the study of adsorption in HSE06+D4 (starting from r²SCAN+rVV10's structures) gives the (11-20) surface of Na2Ca2SiTe (R-3m) (slab: large) an adsorption energy of H by HSE06+D4 of -0.37 eV.
PBEsol gives the (0001) surface of NiGaSn (R-3m) (no spin) a surface energy of 0.81 J/m2.
r2SCAN predicts that the (001) surface of PbLa2Sb2Te3 (P4/nmm) (slab: large) has an adsorption energy of O by r2SCAN of 0.82 eV.
r2SCAN predicts that ordered CaGa1.75Al0.25O4 (Pm, no. 6) has a binding energy of a hydrogen-like donor of 44.75 meV, an orbital radius of a hydrogen-like donor of 13.2 Å and a static permittivity that screens a point charge of 12.1.
r2SCAN predicts that Hf3Li4Mg24O40Zn8 (P1, no. 1) has a formation energy of -2.67 eV/atom.
G0W0 with spin-orbit coupling predicts that Be27PoS26 (R3m) has a calculated band gap of 2.15 eV.
r2SCAN predicts that BaCaIN (R3m, no. 160) has a bulk modulus of 45 GPa.
r2SCAN gives Mo3PtN (Pm-3m) a volume of 13.6 Å³/atom.
HSE06 gives AgAl5Se6Te2 (C2, no. 5) a calculated least direct gap of 2.09 eV and a calculated band gap with spin-orbit coupling of 1.97 eV.
r²SCAN+rVV10 gives AgKLiS3SbSe (P1, no. 1) a shear modulus of 13 GPa and a Young's modulus of 35 GPa.
HSE06 gives bismuth oxytelluride (P-3m1, no. 164) a formation energy of -0.71 eV/atom.
HSE06 gives Lu3ScCr6O24 (C2) a calculated band gap of 3.23 eV.
G0W0@r²SCAN (with r²SCAN's spin-orbit coupling added) predicts that caesium dimolybdate (P-1, no. 2) has a calculated least direct gap by G0W0 with spin-orbit coupling of 7.09 eV and a calculated excess of the least direct gap over the band gap by G0W0 with spin-orbit coupling of 0.02 eV.
HSE06 gives BGe11Mn11O36Sc (P1, no. 1) a formation energy of -1.94 eV/atom.
r²SCAN+rVV10 predicts that F2O2Sn3 (Pnma, no. 62) has a formation energy of -1.85 eV/atom.
r2SCAN gives the (100) surface plane of Ag20Ge10OS20 (P-1, no. 2) (remark: may be polar) a surface energy of 0.46 J/m2.
r2SCAN gives the sodium cobalt titanium oxide NaCoTiO4 (P-1, no. 2) a volume of 11.4 Å³/atom.
r2SCAN gives Mo2NbReRuTi2 (Pnma, no. 62) a mean energy of a set of vacancies of 3.01 eV.
r2SCAN predicts that the (101) surface plane of B4Nb3OsTiW (Pm, no. 6) has a surface energy of 3.36 J/m2.
r2SCAN predicts that a neutral Ta vacancy in Li3TaO4 (I-43m) has a change of the net moment by a vacancy of 1 μB.
LDA predicts that As3Rh6SbSr (P-6m2, no. 187) has a calculated band gap of 0.00 eV.
r2SCAN predicts that NiPSi (F-43m, no. 216) has a formation energy of -0.12 eV/atom.
r2SCAN predicts that Re3Ir intermetallic (P63/mmc, no. 194) has a volume of 14.5 Å³/atom.
r²SCAN, with HSE06's ε∞ predicts that the strontium iridium oxide SrIr2O6 (P-31m, no. 162) has a highest vibration at Γ, with the longitudinal shift of 671 cm⁻¹.